DFT results

With ωB97X-D3(BJ), we obtain for gaseous Au(NH3)⁺ (singlet, cation of: amminegold) an interatomic distance d(Au-N) of 2.084 Å. With a collision-limit estimate on PBE0-D3(BJ), we obtain for the gas-phase reaction HfBr(OMe)3 → HfBr(OMe)2 + OMe (remark: not checked against measurements) a maximum possible log10 k∞ at 200 °C, k∞ in s⁻¹ of -32.6, a maximum possible log10 k∞ at 300 °C, k∞ in s⁻¹ of -23.4 and a maximum possible log10 k∞ at 400 °C, k∞ in s⁻¹ of -17.0. Calculations on the gas-phase reaction Al(dmap)(CH3)2 → Al(CH3)2 + dmap (dmap: 1-dimethylamino-2-propoxide) with RPBE//PBE0-D3(BJ) (remark: not checked against measurements) yield an enthalpy of reaction at 298 K of 443.6 kJ/mol. With ωB97M-V//ωB97X-D3(BJ), we obtain for gaseous NiCl(OH) (name: chloro(hydroxo)nickel) a Ni 3d contribution to the orbital from which the electron is removed in vertical ionisation of 78 %, a Ni 4s contribution to the orbital from which the electron is removed in vertical ionisation of 14 %, a Cl 3p contribution to the orbital from which the electron is removed in vertical ionisation of 5 % and a r.m.s. radius of the orbital that loses an electron on vertical ionisation of 1.0 Å. With r2SCAN on r2SCAN+rVV10 geometries, we obtain for reacted N2O (split into N2 (with no bond to the surface) and O (on Si)) on H:Si0.5Ge0.5(100)-(2×1) with both atoms of every dimer singly H-terminated (coverage 0.82 × 10¹⁴ cm⁻²) (remark: one random arrangement of the alloy; other products may be lower) a change in vacuum level on adsorption (after minus before) of 0.06 eV. Calculations on an O atom (bonded to 4 In; 3.57 Å from the defect) at interstitial H (charge -1; as H on metal; nearest metals In at 1.8 Å, In at 1.9 Å, Ga at 3.1 Å, Ga at 3.3 Å and In at 3.3 Å) in amorphous In-Ga-Zn oxide (In:Ga:Zn = 10:1:1) with LAK on r2SCAN geometries (remark: such values missed their lab check; a learned potential made the glass; usually not the lowest form at this charge; includes a lasting rearrangement of the glass) yield an electric quadrupole coupling constant C_Q of the O-17 nucleus of 2.51 MHz. Calculations on the reaction N-H* + Ge2H6 → N-GeH3* + GeH4 on amorphous Si2N2O (1.7 NH2/nm², 3.4 OH/nm², 3.4 NH/nm²) (in-plane cell area 1.18 nm²) with rev-vdW-DF2//r2SCAN+rVV10 (remark: r2SCAN+rVV10 missed its lab check on barriers; a higher saddle may lie on the way; an approximate top, which may be no true saddle; its edge-sharing tetrahedra may be unusually reactive; one patch of a glass that a learned potential made; the slab has a lower form) yield an activation barrier from the adsorbed state of 1.63 eV and an ETS relative to the separated reactants of 1.22 eV. Calculations on the aqueous cleavage of the Ge-Si bond of Ge(SiH3)2(OH)-SiH3 (a cluster model of SiGe) by F⁻ (3 further explicit waters, etchant at 1 mol/L, associative path) with r2SCAN-D4/SMD//B3LYP-D4 (remark: this method missed its lab check; the change with temperature is unreliable; ωB97M-V's barriers for Ge and SiGe are far above those from measured etch rates) yield a common logarithm of the transition-state theory (TST) rate per bond per second in 1 molar etchant at 80 °C of -9.6. Calculations on inward migration of oxygen at the Ni/Si-terminated (111) surface of NiSi (axes b < a < c, 1.3 O atoms/nm², from its most stable site on the surface to that up to 2.15 Å deep) with r2SCAN+rVV10 on rescaled rev-vdW-DF2 geometries (remark: not checked against measurements; the saddle leads to a state with a displaced host atom) yield an overall ΔE‡ (no ZPE correction) of 3.72 eV. With PW6B95-D3(BJ)//ωB97X-D3(BJ), we obtain for the gas-phase oxidative addition CoCp(CO) + H2O → CoHCp(OH)(CO) (remark: the same calculation in ωB97M-V missed its lab check on activation energies) a ΔH‡ (298 K, triplet path, vs. separated reactants) of 145.8 kJ/mol. Calculations on a C atom (bonded to 3 H and O; one of 3 alike) of gaseous trimethoxyborane (B(OMe)3) (gas phase, single molecule) with r2SCAN on r2SCAN+rVV10 geometries yield a Bader charge on C in the ground state of 0.52 e and a Bader charge of C with the core hole (hole charge included) of -0.57 e. With r2SCAN, we obtain for Ta on Ga's site in wurtzite GaN in P63mc (charge +2) a smallest eigenvalue of the on-site force-constant matrix of Ta of 35.9 eV/Å², a Ta self-force constant in the principal direction of intermediate stiffness of 40.2 eV/Å² and a maximum principal value of the onsite force-constant tensor Φii of the tantalum atom of 40.2 eV/Å². Calculations on F_O–Va_O in theta-alumina (most stable geometry for each charge state) with r2SCAN (remark: its two charges lie on unlike sites or axes; not checked against measurements) yield an ε(0/−) − Ev of 5.16 eV, a pressure coefficient of ε(0/-1) − EV of 12 meV/GPa and a pressure coefficient of EC − ε(0/-1) of 33 meV/GPa. With HSE06, we obtain for F substituting for Se in free-standing monolayer InSe a thermodynamically stable charge state with the Fermi level at mid-gap of 1 e, a highest accessible stable charge state q of 1 e and a minimum stable defect charge q_min of -1 e. With LDA, we obtain for rutile-phase TiO2 ((101) layer strained to match IrO2 in plane, space group P21/c, indexed on the ideal rutile cell, single domain, fixed lattice vectors, 0 K) (remark: the same calculation in r2SCAN+rVV10 missed its lab check; functionals disagree over twofold along one direction; undoped rutile TiO2 comes out much too soft) a lowest principal value of the static dielectric constant κ of 133, a second-largest eigenvalue of the total (electronic + ionic) dielectric tensor of 202 and a highest principal value of the static permittivity tensor of 266. With PBE0-D3(BJ), we obtain for gaseous PI3 an electric dipole moment of 0.01 D, a highest occupied molecular orbital eigenvalue, ε_HOMO of -7.34 eV, a calculated frontier orbital energy gap of 4.47 eV, a vibrational zero-point energy of 7.6 kJ/mol, a S° at T = 298 K of 368 J/(mol K) and a harmonic frequency of the strongest IR band of 345 1/cm. Calculations on the aqueous conversion of [Mg(H3SiO4)(H2O)5]⁺ (octahedral, singlet, ligand bound by 1 O, protonated at O ×3) to [Mg(H3SiO4)(H2O)4]⁺ (octahedral, singlet, ligand bound by 1 O and 1 OH, protonated at O ×2 and coordinated O) (balanced by liquid water; ligand, in any protonation state: silicate) with LC-ωPBE-D3(BJ)/SMD//B3LYP-D4 with no outer waters (remark: not checked against measurements) yield a change in standard Gibbs free energy at 25 °C of 9.3 kJ/mol. Calculations on the reaction Zr* + 4 F* + SiH4(g) → Zr vacancy + ZrHF3(g) + SiH3F(g) at a top Zr atom (originally bonded to already come out onto the surface, 6.4 Å from its site, and has 6 F) on fluorinated m-ZrO2(-111), F areal density 18.0 × 10¹⁴ cm⁻² (rebuilt surface geometry, in-plane cell area 1.33 nm²) with rev-vdW-DF2//r2SCAN+rVV10 (remark: r2SCAN+rVV10 missed its lab check on which materials etch; the surface has many rebuilt forms, and lower ones may exist; the surface is metastable, as it has a lower form) yield an overall reaction energy per removed atom of 3.11 eV. Calculations on the Langmuir–Hinshelwood step MoF5* + H* → MoF4* + HF* on the Si-terminated (10-11) plane of hexagonal-phase MoSi2 with RPBE//rev-vdW-DF2 (remark: the surface itself rearranges) yield an activation barrier with respect to the separately adsorbed reactants of 1.56 eV. Calculations on La2Zn3Ge6 in Cmcm (structure optimized with r2SCAN, axes chosen so that b > a > c) with r2SCAN + SOC + Boltzmann transport with a constant mean free path (remark: the same calculation in r2SCAN missed its lab check; so anisotropic that a polycrystal's value can lie far from the mean) yield a 295 K ordinary Hall coeff. (low field, B along a, − for electrons, + for holes) of -16.4 ×10⁻¹⁰ m³/C, an ordinary Hall effect (OHE) coefficient in a weak b-axis magnetic field at 295 K (negative for electrons) of 11.8 ×10⁻¹⁰ m³/C, a low-field ordinary Hall coefficient RH at 295 K for B ∥ c of -27.1 ×10⁻¹⁰ m³/C and an ordinary Hall effect (OHE) coefficient averaged over orientations at 295 K (weak field, negative for electrons) of -10.5 ×10⁻¹⁰ m³/C. Calculations on interstitial F in non-crystalline In-Zn oxide of metal ratio In:Zn = 1:3 (fluoride site at q = -1, bond lengths F–Zn 2.00 Å, F–In 2.36 and 2.47 Å, Fermi level at the CBM, relative to ½F2) with DD-PBE0 (remark: a learned potential made the glass; not checked against measurements; one site in one model) yield an E_f (q = -1) of -3.14 eV. Calculations on host Si-O bond close to the interface of an amorphous HfO2 film on amorphous SiO2 (1.3 Å into the amorphous SiO2 from interface 1, total charge 0, reaction: Si-O + H2 → Si-H + H-O) with HISS (remark: one path at one site in one model; not checked against measurements) yield an activation barrier in the forward direction of 4.16 eV. With PBE0-D3(BJ)//ωB97X-D3(BJ), we obtain for the reactant complex of the gas-phase reaction Ru(C2H5)Cp(CO) + Si(OH)(OSiH3)3 → RuH(OSi(OSiH3)3)(C2H5)Cp(CO) (singlet; second reactant: a molecular model of a lone silanol; surface modeled: silica) (remark: not checked against measurements) a ΔH_298 with respect to the isolated reactants of -47.1 kJ/mol. With r2SCAN, we obtain for an O atom (bonded to 2 In and 2 Ga at 1.88 to 2.23 Å) in non-crystalline In-Ga oxide of metal composition In:Ga = 1:1 (defect-free quenched configuration #2) (remark: such values missed their lab check; a learned potential made the glass) an electric quadrupole coupling constant C_Q of the O-17 nucleus of -1.83 MHz and an electric field gradient asymmetry parameter of 0.63.